DFT (PBEsol) predicts that Ga(Al) in cubic Laves phase cerium dialuminide (sublattice concentration 1/16) has a lattice constant a of 7.855 Å, a mean distance from the doped site to its 6 nearest neighbours of 2.784 Å and a change in volume per atom of -0.313 %.

DFT (PBEsol) gives I(S) in sphalerite (zinc monosulfide) (sublattice concentration 1/16) a lattice constant a of 5.429 Å, a mean distance from the doped site to its 4 nearest neighbours of 2.773 Å and a change in volume per atom of 4.030 %.

DFT (PBEsol) gives P(S) (site 2 of 3) in Mg2Zn4S3Te3 (space group P3m1) (sublattice concentration 1/9) a lattice constant a of 4.108 Å, a lattice constant c of 20.33 Å, a mean distance from the doped site to its 4 nearest neighbours of 2.395 Å and a change in volume per atom of 0.084 %.

DFT (PBEsol) predicts that ScGaSb2 (space group R-3m) has a lattice constant a of 3.878 Å and a lattice constant c of 22.07 Å.

DFT (PBEsol) gives AgSe (space group F-43m) a lattice constant a of 5.841 Å.

DFT (PBE) gives ordered K0.8Na0.2Cl (space group R-3m) a lattice constant a of 4.406 Å and a lattice constant c of 54.32 Å.

DFT (PBE) predicts that HfAl (space group P-6m2) has a lattice constant a of 3.062 Å, a lattice constant c of 4.850 Å, a density of 8.664 g/cm³, a mean distance to the nearest neighbour of 3.001 Å and a shortest distance between two atoms of 3.001 Å. Experimentally, HfAl (Bf type, Cmcm) has a density of 9.07 g/cm³ (powder, X-ray density from cell).

DFT (PBE) predicts that ordered Hf0.25Zr0.25Ti0.5O2 (space group Cmm2) has a lattice constant a of 6.732 Å, a lattice constant b of 6.746 Å and a lattice constant c of 6.224 Å.

DFT (PBE) gives InSi2VO8 (space group I-4m2) a lattice constant a of 6.478 Å and a lattice constant c of 5.986 Å.

DFT (PBEsol) gives wurtzite MgTe (space group P63mc) a lattice constant a of 4.562 Å and a lattice constant c of 7.414 Å. Experimentally, it has a = 4.529, c = 7.345 Å (wurtzite).

DFT (PBEsol) gives Si substituting for Al (4-fold site) in θ-Al2O3 (space group C2/m) (8.33% Si) a lattice constant a of 11.83 Å, a lattice constant b of 2.915 Å, a lattice constant c of 5.708 Å, a mean distance from the doped site to its 4 nearest neighbours of 1.713 Å and a change in volume per atom of 1.028 %.

DFT (PBEsol) predicts that Br(S) in Cs2CrS2 (space group Ibam) (with 12.5% bromine) has a lattice constant a of 7.262 Å, a lattice constant b of 13.69 Å, a lattice constant c of 6.519 Å, a mean distance from the doped site to its 2 nearest neighbours of 3.152 Å and a change in volume per atom of 3.763 %.